Calculated properties

r2SCAN gives an In atom (bonded to 5 O; 2.68 Å from the defect) at an O vacancy holding two H (charge +2; as one H on metal and a hydroxyl; the missing O was bonded to 1 In, 1 Ga and 1 Zn; nearest metals Zn at 1.9 Å, In at 2.1 Å, Ga at 2.7 Å, Zn at 3.4 Å and Zn at 3.4 Å) in InGaZnO4 in a low-density amorphous state at 5.53 g/cm³ (remark: not checked against measurements; a learned potential made the glass; without the cell's charged background, about 0.2 eV higher per unit of positive charge; with the core hole its sign may differ) an initial-state In 1s binding-energy shift (relative to its element's mean in the defect-free film) of 0.20 eV and an initial-state In 1s binding-energy shift (relative to the same atom without the defect) of 0.47 eV.